Q: What does r²SCAN+rVV10 give for PdS6Ti2 [P-1]?
A: The hole DOS effective mass is 3.1 mₑ, the effective valence band density of states (300 K) is 1.4e+20 cm^-3 and the energy separation between the two highest valence bands is 0.24 eV.

Task: estimate the r²SCAN+rVV10 result for C10H10N6O [C2/c].
Answer: average electron effective mass 4.90 mₑ

Task: estimate the r²SCAN+rVV10 result for CaSnAs [P4/nmm].
Answer: orbital-resolved DOS at EF for Ca 3d (eV⁻¹ per Ca atom) 0.084, orbital-resolved DOS at EF for Sn 5s (eV⁻¹ per Sn atom) 0.042, orbital-resolved DOS at EF for Sn 5p (eV⁻¹ per Sn atom) 0.30, orbital-resolved DOS at EF for As 4s (eV⁻¹ per As atom) 0.002 and orbital-resolved DOS at EF for As 4p (eV⁻¹ per As atom) 0.26

Q: What does r²SCAN give for Mg3InAl [Pnma]?
A: The reflectivity at 450 nm is 85 %, the reflectivity at 550 nm is 85 %, the reflectivity at 633 nm is 85 % and the reflectivity at 650 nm is 85 %.